| Crystal | Symmetry | System | Theory | Remark | Result |
|---|---|---|---|---|---|
| alpha-USi₂(100) slab | - | 3.8 Å thick | HSE06 | doubtful: it includes the strain energy of another functional's geometry | E_surf 1.7 J m-2 |
| Fe₃RuAl₁₂ | Amm2, No. 38 | - | PBEsol | - | volume 16 A^3/atom |